Calculated properties

RhSi in Pnma, vacancy-mediated Cd diffusion, substitutional on the Si site, paired with a Si vacancy, b < a < c setting / r2SCAN / cadmium Bader net charge in the minimum-energy state 0.38 e / μ(Cd) in the lowest-energy state 0 μB / defect relaxation volume in the ground state 4.6 Å^3 / minimum Cd-Rh distance in the ground state 2.59 Å / minimum Cd-Si distance in the ground state 2.65 Å